Within r2SCAN on HSE06 geometries, a defect pair of Al-site Be and Al-site Be in wurtzite aluminum nitride (space group P6_3mc) (charge -1, spin 1/2, about Cs symmetry, nucleus: N with 1 Be at 1.84 Å and 3 Al at 1.86 Å, 2.75 Å from the atom with the most spin) (remark: in a test radical the isotropic part was over 25% off the all-electron value) is found to have an a_iso(¹⁴N) of 12.0 MHz and a ¹⁴N anisotropic hyperfine constant b (A∥ = a + 2b) of 4.15 MHz. Within RPBE//rev-vdW-DF2, CH2CH2OH adsorbate on Ru(0001) predosed with 1.3 cod per square nanometre (1.59 nm² cell, cod: 1,5-cyclooctadiene) (remark: the same calculation in rev-vdW-DF2 missed its lab check on clean surfaces) is found to have a formation energy E_f with respect to gaseous CH4, H2O and H2 of 2.78 eV. Within RPBE + transition-state theory with a kT/h prefactor, a regular Al-O bond in the near-interface region of Al2O3 on the (0001) surface of GaN (1.1 Å into the amorphous Al2O3 from interface 2, the N face, (000-1), of GaN against Al2O3, total charge 0, reaction: among the atoms of Al-O + HF, a step that breaks Al-O and O-H and forms Al-O and O-H) (remark: one path at one site in one model; a more direct path may be much lower; more than one step, with one saddle converged; not checked against measurements) is found to have an order of magnitude, log10(k/s⁻¹), of the forward rate with zero-point vibrational energy correction at 125 °C of -12.5, an order of magnitude, log10(k/s⁻¹), of the forward rate with zero-point vibrational energy correction at 400 °C of -1.9, a zero-point-corrected log10 of the reverse reaction rate in s⁻¹ at 125 °C of -8.0 and a zero-point-corrected log10 of the reverse reaction rate in s⁻¹ at 400 °C of 0.8. A defect pair of Hf-site W and Hf-site Si in baddeleyite-type hafnium oxide (net charge +2 e) was studied in r²SCAN (remark: such values missed their lab check), where its initial-state O 1s BE shift vs. pristine bulk (one atom, 1.5 Å from defect center) equals 0.89 eV, its initial-state O 1s BE shift vs. pristine bulk (one atom, 1.6 Å from defect center) equals 0.37 eV, its initial-state O 1s BE shift vs. pristine bulk (one atom, 2.0 Å from defect center) equals 0.92 eV, its initial-state O 1s core-level binding-energy shift relative to the perfect crystal (single atom 2.4 Å from the defect center, lower value of the 2 inequivalent sites at that distance) equals 0.65 eV, its O 1s BE shift vs. defect-free bulk in the initial-state approximation (single atom 2.4 Å from the defect centre, higher-valued of 2 environments at this distance) equals 1.04 eV and its initial-state O 1s BE shift vs. pristine bulk (one atom, 2.7 Å from defect center) equals 0.85 eV. The reaction O-Fe(acac)2* + H2O → O-Fe(OH)(acac)* + Hacac (co-reactant's ligand exchange; following O-H* + Fe(acac)3 → O-Fe(acac)2* + Hacac; the grafted Fe is bonded to one O of the surface) on silanol-terminated SiO2(101) in the α-cristobalite structure, αOH = 4.9 OH/nm² (single silanols only) (1.63 nm² supercell) was studied in transition-state theory on ωB97M-V//r2SCAN+rVV10 (remark: r2SCAN+rVV10 missed its lab check on barriers; a higher saddle may lie on the way; a lower path may exist; the products lie above the transition state), where its log10 k (s⁻¹) for barrier crossing from the adsorbed state, 300 °C equals 4.3 and its log10 k (s⁻¹) for barrier crossing from the adsorbed state, 400 °C equals 5.5. A defect pair of Al-site Ge and O-site F in alpha-alumina (lowest-energy configuration for each charge state) was studied in r²SCAN (remark: the pair may not be bound; not checked against measurements), where its min eig(Pij), elastic dipole tensor, q = +2, EF − E_VBM = 0 (positive for expansion) equals -0.6 eV, its P2 (principal elastic dipole components ordered P1 ≤ P2 ≤ P3, positive = expansive), q = +2, EF = E_VBM equals 4.3 eV and its largest principal value of the elastic dipole tensor in charge state +2 with the Fermi level at the VBM (positive for lattice expansion) equals 17.9 eV. Within LAK with a full core hole on r2SCAN geometries, an O atom (neighbours Zn at 1.96 Å (which has 4 O), In at 2.04 Å (5 O), In at 2.13 Å (6 O)) in amorphous indium-zinc oxide (2:1 In:Zn) (quenched structure 6, no defects, broadening of 1 eV, energy axis shifted so the ZnO peak matches experiment) (remark: such values missed their lab check; a learned potential made the glass) is found to have an O K-edge absorption onset at a cross section of 0.25 Mb of 531.59 eV, an O K-edge XAS centroid (528–548 eV) of 538.27 eV, a photon energy of the 1st of 3 absorption maxima at the oxygen K edge of 533.5 eV, an O K-edge NEXAFS peak energy (2nd peak out of 3) of 536.9 eV and an energy position of peak 3 of 3 in the O K-edge absorption spectrum of 546.0 eV. Within r²SCAN, an H atom (neighbours Ga at 1.54 Å (which has 3 O), In at 2.33 Å (5 O); nearest O at 2.43 and 2.69 Å) at an O vacancy holding two H (charge 0; as two H on metals; the missing O was bonded to 1 In and 2 Ga; nearest metals Ga at 2.0 Å, In at 2.0 Å, Ga at 2.4 Å, Ga at 3.0 Å and Ga at 3.2 Å) in amorphous indium-gallium oxide (1:5 In:Ga) (remark: such values missed their lab check, which had only other elements; a learned potential made the glass) is found to have a NQCC C_Q for ²H of 0.087 MHz and an asymmetry parameter of the nuclear quadrupole interaction of 0.17. Within r²SCAN, Au on Si's site in zinc-blende SiGe (space group F-43m) (an ordered alloy, net spin 2 μB at charge +1 and 1 μB at charge 0) (remark: the spin is unsure; a lower electronic state was found; such barriers missed their lab check, and real ones can be far lower) is found to have a classical hole trapping barrier from configuration-coordinate potential energy curves, defect charge 0 before capture of 0.00 eV and a nonradiative hole capture barrier in the Marcus approximation, charge state 0 before capture of 0.00 eV. A defect pair of C-site S and C-site B in 4H-silicon carbide (lowest-energy configuration for each charge state) was studied in HSE (remark: a charge isn't stable at this strain; not checked against measurements), where its (0/-1) charge transition level above the VBM at -2% biaxial strain in the (001) plane equals 2.995 eV. Within RPBE, Ti in place of Cu at a Σ5 symmetric tilt grain boundary in FCC Cu (boundary plane (310), tilt axis [001]) (40-site bicrystal (narrowest width 3.6 Å, GBs 12 Å apart) with one Ti per 0.20 nm² of GB, stretched normal to the GB plane at 0 K with the lateral cell vectors frozen) (remark: not checked against measurements; usually a few % past an instability) is found to have an ideal tensile strength (maximum normal stress) of 16.7 GPa. O-deficient site (V_O) with added N close to the a-HfO2/a-Al2O3 interface (in the amorphous Al2O3, 0.1 Å away from interface 1) was studied in TASK (remark: one site in one model; the glass itself may hold the carrier; includes a wider rearrangement of the stack; the same calculation in HSE06 missed its lab check), where its ε(+2/+1) − E_VBM, a-HfO2 equals 0.91 eV.